Calculated properties

Calculations on an O vacancy with added N near the interface of HfO2/SiO2 on Si0.75Ge0.25(001) strained to Si (0.1 Å into the amorphous SiO2 from interface 1, the upper (001) face of Si0.75Ge0.25 against SiO2) with HISS (remark: one site in one model; not checked against measurements) yield an energy required to remove the N atom to a free neutral atom at fixed defect charge 0 of 4.99 eV, an energy required to remove the N atom to a free neutral atom at fixed defect charge -1 of 7.93 eV, a N BE w.r.t. isolated atom (Fermi level at Si₀.₇₅Ge₀.₂₅ VB maximum, positive = bound) of 4.99 eV, a binding energy with respect to free atomic nitrogen for a mid-gap Fermi level in Si₀.₇₅Ge₀.₂₅ (positive means favourable) of 5.36 eV and an energy released on binding a free N atom with the Fermi level at the bottom of the Si₀.₇₅Ge₀.₂₅ conduction band of 5.95 eV.
Calculations on a single Mg adatom on bare ZrN(100) (unreacted with the surface) with PBEsol (remark: the same calculation in r2SCAN+rVV10 missed its lab check) yield an adatom binding energy Eb, free-atom reference (positive = bound) of 1.07 eV.
Calculations on an O atom (in CO; bonded to C, and to 2 Ta of the surface) of the adsorbed product of the step W(CO)5* → W(CO)4* + CO* (earlier: W(CO)6 dissociates at its bond to CO) on clean Ta(110) (0.81 nm⁻² coverage) with RPBE ΔSCF on r²SCAN+rVV10 geometries (remark: its lab check passed, but had no case like this; the product may have lower forms) yield an O 1s core-level binding energy (CLBE, Fermi-level reference, aligned to one measured peak) of 531.55 eV.
Calculations on Si self-diffusion along the Σ3 (112)[1-10] symmetric tilt grain boundary in diamond-cubic Si (charge state q = 0) with r2SCAN (remark: not checked against measurements) yield a diffusion activation energy along [11̄0], including any defect formation of 2.85 eV and a diffusion activation energy along [111̄], including any defect formation of 3.99 eV.
Calculations on a vacancy on the aluminum sublattice next to interstitial hydrogen (V_Al–Hᵢ) in θ-aluminium oxide (charge 0, spin 1, on the Al site with 4 O at a mean 1.77 Å, about C1 symmetry, nucleus: O with 3 Al at 1.80 to 1.94 Å, 4.78 Å from the atom with the most spin) with DD-PBE0 on HSE06 geometries yield an isotropic ¹⁷O hyperfine constant A_iso of -28.6 MHz, an anisotropic ¹⁷O hyperfine coupling constant b (A∥ = a + 2b) of -38.7 MHz, a quadrupolar coupling constant χ of oxygen-17 of -6.61 MHz and a net unpaired spin inside the atomic Voronoi polyhedron of 0.466 electrons.
Calculations on Re interstitial in a-ZrB₂ (relaxation started from the biggest holes in the network, averaged over sites) with r2SCAN (remark: a learned potential made the glass) yield a Bader charge of Re at its equilibrium site of -0.23 e, a Bader volume of Re at its equilibrium site of 17.8 Å3, a magnetic moment of Re at its equilibrium site of 0 μ_B and a shortest Re–X distance (X = any atom), relaxed geometry of 2.15 Å.
With rev-vdW-DF2//r²SCAN+rVV10, we obtain for the etch step (*Ge)2(*GeH)Ge(OCH3) + H2O(g) → (*Ge)2Ge(OCH3)(OH) + *GeH2 (H2O breaking the Ge-Ge dimer bond) on (2×1)-reconstructed Ge(100) surface with each dimer atom capped by a single H (1.28 nm² slab model) (remark: r2SCAN+rVV10 missed its lab check on barriers) an Ea (from the adsorbed state) of 1.15 eV, an ETS (relative to separated reactants) of 0.75 eV and a reverse activation barrier of 0.83 eV.
Calculations on H₂O(ads) on Rh(111) precovered with cyclopentadienyl (Cp) groups at 1.9 per nm² (lateral cell area: 1.57 nm²) with rev-vdW-DF2 (remark: this method missed its lab check on clean surfaces) yield an adsorption energy (negative values indicate binding) of -0.41 eV.
With HSE06, we obtain for O vacancy with added Se near the amorphous Al₂O₃/amorphous InGaZnO₄ interface (0.2 Å from interface 1 on the amorphous InGaZnO₄ side) (remark: one site in one model; the passivant doesn't stay bonded at the defect; its depth differs with its charge; this method missed its lab check) an isotropic HFCC (77Se) of the atom with the largest spin population, charge state +3 of 1.9 MHz.
With optB88-vdW//rev-vdW-DF2, we obtain for the Langmuir–Hinshelwood step between Ir(hfac)* and H* forming Ir* and Hhfac* on Ir(100) (Hhfac: hexafluoroacetylacetone (enol), hfac: hexafluoroacetylacetonate) (remark: this method puts whole depositions too far uphill) a ΔrE for separately adsorbed species of -0.05 eV.
With DD-r²SCAN, we obtain for boron at the carbon position next to sulfur at the carbon position (B_C–S_C) in 4H-carborundum (global-minimum configuration found for each charge state) (remark: not checked against measurements) a minimum principal component of the elastic dipole tensor for q = 0 (positive = expansive) of 20.6 eV, an intermediate principal elastic dipole component, charge 0 (sign convention: positive = expansive) of 22.1 eV and a largest principal value of the elastic dipole tensor in charge state 0 (positive for lattice expansion) of 23.4 eV.
Calculations on rutile TiO2 with 4 V for Ti and 1 Ti vacancy in 12 formula units (lowest arrangement found, stress-free, space group P1, the ideal rutile cell's axes a ≤ b, single domain at 0 K and fixed strain) with r²SCAN+rVV10 with PBEsol's Born charges and ε∞ (remark: this method missed its lab check; another form of the cell is lower in this method; the cell is polar, so this may be a frozen ferroelectric's response; undoped rutile TiO2 comes out much too soft) yield a static relative permittivity εr (lowest principal value) of 92.5, an intermediate principal static dielectric constant of 106 and a largest principal static dielectric constant of 206.
Calculations on the ligand transfer F* + CH3OH → OCH3* + HF, which hands OCH3 to a top Zn atom (originally bonded to 4 F and 1 O) on surface-fluorinated wurtzite ZnO(101̄0), θ(F) = 11.9 nm⁻² (A = 1.34 nm² per surface cell) with r²SCAN+rVV10 (remark: the surface is metastable, as it has a lower form) yield an O-Zn separation at the saddle point (bond formed in the reaction) of 1.94 Å, a H-F separation at the saddle point (bond formed in the reaction) of 0.93 Å, an interatomic H-O distance in the activated complex (bond cleaved by the reaction) of 2.17 Å, a r‡(F-Zn), shorter of two cleaved bonds of 3.63 Å, a F–Zn distance at the saddle point, longer of two bonds broken by the reaction of 4.20 Å and a lower bound on the barrier's imaginary frequency along the reaction coordinate at the transition state of 325 cm⁻¹.
With r2SCAN, we obtain for ruthenium at the magnesium position (Ru_Mg) in orthorhombic MgZnO₂ (space group No. 26) (alloy with ordered site occupancies) (remark: the spin is unsure) a μ_Ru in the PAW sphere at defect charge state q = 0 of 3.14 μ_B.
With optB86b-vdW on r²SCAN geometries, we obtain for tungsten diffusion by exchange with a vacancy in cubic ruthenium monosilicide (RuSi) (space group No. 221) (on the Ru sublattice, in a pair with one Ru vacancy) (remark: the same calculation in r2SCAN missed its lab check; may not be converged with the cell's size) an extrinsic diffusion activation energy (fixed vacancy concentration) of 3.60 eV.
With HSE06 on r²SCAN geometries, we obtain for an O atom (bonded to 2 In and 1 Ga; 3.16 Å from the defect) at an O vacancy holding two H (charge +2; as one H on metal and a hydroxyl; the missing O was bonded to 2 In and 2 Ga; nearest metals Ga at 1.9 Å, In at 2.2 Å, In at 2.3 Å, Ga at 3.3 Å and Ga at 3.5 Å) in amorphous In-Ga oxide (In:Ga = 2:1) (remark: such values missed their lab check; a learned potential made the glass) a C_Q (e²qQ/h) of ¹⁷O of 3.46 MHz.
With HSE06 on r²SCAN geometries, we obtain for an O atom (bonded to 2 In and 2 Zn; 3.78 Å from the defect) at interstitial H (charge +1; as a hydroxyl; nearest metals In at 2.6 Å, In at 2.6 Å, In at 2.7 Å, Zn at 2.8 Å and Zn at 2.9 Å) in non-crystalline In-Zn oxide of metal composition In:Zn = 2:1 (remark: such values missed their lab check; a learned potential made the glass) a C_Q (e²qQ/h) of ¹⁷O of 3.13 MHz.
Calculations on an ordered monolayer of the carboxylic acid C7H5F9O2 (R-COOH → RCOO* + ½ H2, R = 1H,1H,2H,2H-perfluorohexyl) on clean Pt(111) with r²SCAN+rVV10 on rev-vdW-DF2 geometries (remark: this kind of calculation missed its lab check) yield a surface density that minimises the energy per adsorbed molecule (2.5, 3 and 3.75 compared) of 2.50 molecules/nm².
With a collision-limit estimate on r²SCAN-D4//PBE0-D3(BJ), we obtain for the gas-phase reaction InMeF2 → InMeF + F (remark: not checked against measurements) a log10(k∞,max/s⁻¹) at 200 °C of -33.2, a log10(k∞,max/s⁻¹) at 300 °C of -24.4 and a log10(k∞,max/s⁻¹) at 400 °C of -18.2.
Calculations on Al(CH₃)(NH₂)Cl + NH₃ → Al(NH₂)₂Cl + CH₄ (gas-phase protonolysis) with ωB97X-D3(BJ) yield a length of the reacting Al–C bond in the first reactant of 1.93 Å, an Al–C Mayer bond order in the first reactant (reacting bond) of 1.12, a Hirshfeld charge q_Al in reactant 1 of 0.57 e, a d(H–N) of the reacting bond in the second reactant of 1.01 Å and a second-reactant Mayer bond order for the H–N bond that undergoes reaction of 1.00.
With harmonic transition-state theory on r²SCAN+rVV10//rev-vdW-DF2, we obtain for the reaction AlI3* → AlI2* + I* on Al/Rh-terminated RhAl(110) precovered with 15.8 Rh per nm² (1.01 nm² cell) (remark: the same calculation in rev-vdW-DF2 missed its lab check on clean surfaces' barriers; the surface itself rearranges; a bond is so stretched that an adsorbate may be little more than its pieces; an adsorbed state may be short-lived; it may split as it lands; a ligand has nearly left the adsorbed molecule; may be too fast, as any rise to the separated fragments isn't counted) a base-10 logarithm of the forward reaction rate constant in s⁻¹ at 200 °C of 8.7, a base-10 logarithm of the forward reaction rate constant in s⁻¹ at 300 °C of 9.3 and a base-10 logarithm of the forward reaction rate constant in s⁻¹ at 400 °C of 9.8.
With r²SCAN+rVV10, we obtain for the band of the O-C stretch of CH2 bonded to O and Ru (mixed with the wag of CH2 bonded to O and Ru; one mode per cell) at the reacting site after the step OMe* → H2C=O* + H* (earlier: OMe is adsorbed alone) on bare Ru(0001) (1.0 nm² cell) (remark: the product may have lower forms) a d_avg of the bonds involved in the stretching mode of 1.398 Å, an axial component of the bond's Cartesian interatomic force constant of 19.4 eV/Å² and a band composition (share of the assigned motion) of 72 %.
Calculations on the recoil ejection of AlF from the surface of AlN(0001) with three F for every four top Al atoms (kick along the outward surface normal applied to AlF as a unit, bridging ligands included, 3 Al-N, 1 Al-F and 1 F-Al surface bonds, Al 1.69 Å beneath the topmost atom, 1.00 nm² supercell, T = 0 K) with r2SCAN (remark: on a coarse k-mesh that may miss the band edges) yield a calculated energy gap of the slab prior to the recoil event of 3.96 eV.
With transition-state theory on r²SCAN+rVV10, we obtain for the reaction Si-Si + HBr → Si-Br + H-Si of one molecule with one Si-Si bond in amorphous Si₄₀O₇₀ (SiOₓ, x = 1.75) (one site selected for a low-lying transition state, d(Si–Si) = 2.32 Å, attacked Si with 3 O and 1 Si neighbors, leaving Si with 3 O and 1 Si, ∠ at the latter = 104°, 114° and 115° from this bond) (remark: not checked against measurements; the glass is a bond-switching model; other bonds change too; no tunnelling or back reaction) a pre-exponential factor including the ZPE term at 25 °C (log10 of the value in s⁻¹) of 12.3, a log₁₀ of the elementary-step rate constant in s⁻¹ once the molecule has reached the bond, at 400 °C of 3.3, a log₁₀ of the pseudo-first-order rate constant per bond in s⁻¹, in equilibrium with gas at 1 bar and 400 °C of -0.5, a pre-exponential factor including the ZPE term at 400 °C (log10 of the value in s⁻¹) of 12.1, a log₁₀ of the elementary-step rate constant in s⁻¹ once the molecule has reached the bond, at 900 °C of 6.9 and a log₁₀ of the pseudo-first-order rate constant per bond in s⁻¹, in equilibrium with gas at 1 bar and 900 °C of 2.2.